{"formula": "LiAc2PuS5", "sg": "Cmc21", "xc": "r2SCAN", "mean Bader basin volume (Li) [Å³]": 3.5, "mean Bader basin volume (Ac) [Å³]": 24.2, "mean Bader basin volume (Pu) [Å³]": 20.5, "mean Bader basin volume (S) [Å³]": 29.5}
{"formula": "GaHfSe", "sg": "P4/nmm", "xc": "r2SCAN", "shear modulus [GPa]": 54.4, "Young's modulus [GPa]": 141, "Poisson ratio": 0.30, "density [g/cm³]": 9.60, "hydrostatic bulk modulus [GPa]": 114, "universal anisotropy index": 3.0}
{"formula": "C7H6F2", "sg": "P2_1/c", "xc": "r²SCAN+rVV10", "hole mass (along b) [m_e]": 4.4, "hole mass (at 5° from a) [m_e]": 7.0, "hole mass (at 5° from the normal to the ab plane) [m_e]": 19}
{"formula": "BaSn2Cl6", "sg": "C2/m", "xc": "r²SCAN+rVV10", "theoretical band gap [eV]": 3.48}